DFT results

| crystal | symmetry | theory | result |
|---|---|---|---|
| Zr3Al3N | Fd-3m | r2SCAN meta-GGA | bulk modulus K 144 GPa |
| Ag3UI2Cl6 | C2/m, No. 12 | r2SCAN+U | formation energy from the elements -1.12 eV/atom |
| Y4CNS2 | P2/m | r2SCAN meta-GGA | formation energy from the elements -1.85 eV/atom |
| BaRhPdAs$_2$ | I$\bar{4}$m2 | r2SCAN meta-GGA | ⟨V$_{Bader}$⟩(Ba) 26.9 Å^3; ⟨V$_{Bader}$⟩(Rh) 19.4 Å^3; ⟨V$_{Bader}$⟩(Pd) 18.9 Å^3; ⟨V$_{Bader}$⟩(As) 23.0 Å^3 |